Calculated properties

formula & symmetry & expt. & method & result \\
\hline
A15 Mo$_3$Ge & Pm-3n, #223 & a = 4.93 Å (cubic) & r²SCAN & lattice constant a 4.933 angstrom \\
ZrPtSi2 & Cmcm & - & r²SCAN & lattice constant a 3.768 angstrom; unit cell dimension b 17.84 angstrom; cell length c 3.910 angstrom \\